Calculated properties

CaNiAl intermetallic, (010)-oriented film, film thickness ~8 Å, plane indexed on the ordered lattice, Pt replacing the outermost Ni atoms by r2SCAN -> mean density of states in a window of roughly ±0.2 eV centred on E_F 0.416 states/eV per atom
HfTaB4 (P6/mmm) by r2SCAN -> mean density of states in a window of roughly ±0.2 eV centred on E_F 0.205 states/eV per atom
FeIr2Ni8 (C2/m), (110) surface, 3.4 Å film by HISS -> mean density of states in a window of roughly ±0.2 eV centred on E_F 0.244 states/eV per atom, spin polarization around the Fermi energy 8.89 %, largest on-site spin moment 3.392 Bohr magnetons
ScRuPtSn intermetallic (I-4m2, No. 119), (100) face, 10.7-Å-thick slab by vdW-DF3-opt1 -> mean density of states in a window of roughly ±0.2 eV centred on E_F 0.524 states/eV per atom
NbTe2 (P63/mmc), sheet, 1 layer by OFR2 -> mean density of states in a window of roughly ±0.2 eV centred on E_F 0.770 states/eV per atom
Sc3Ga (P63/mmc), (10-10) surface, 10.7 Å film by r2SCAN -> mean density of states in a window of roughly ±0.2 eV centred on E_F 1.428 states/eV per atom
RhPt (P4/nmm) by HSE06 -> mean density of states in a window of roughly ±0.2 eV centred on E_F 0.962 states/eV per atom, ⟨v_F⟩ 5.124 10⁵ m/s
rubidium (I4/mmm, No. 139) by LDA+SOC -> mean density of states in a window of roughly ±0.2 eV centred on E_F 0.930 states/eV per atom, ⟨v_F⟩ 7.221 10⁵ m/s